Hf2Ti2CN3 (Pmm2, orthorhombic)
functional: DFT-PBE
mean density of states in a window of roughly ±0.4 eV centred on E_F: 0.365 states/eV per atom

PtNi3 (R-3m, rhombohedral), palladium dopant on a nickel site (site 1 of 3), with 16.7% palladium
functional: DFT-PBEsol
mean density of states in a window of roughly ±0.4 eV centred on E_F: 1.450 states/eV per atom
spin polarization near E_F: -60.30 %
total spin moment per cell: 4.395 Bohr magnetons
largest atomic spin magnetic moment: 0.803 Bohr magnetons

Pd3PAs (Pmm2)
functional: DFT-PBE
mean density of states in a window of roughly ±0.4 eV centred on E_F: 0.658 states/eV per atom

Cd3S2Se (P-3m1, trigonal), bismuth dopant on a sulfur site, with 12.5% bismuth
functional: DFT-PBEsol
mean density of states in a window of roughly ±0.4 eV centred on E_F: 0.237 states/eV per atom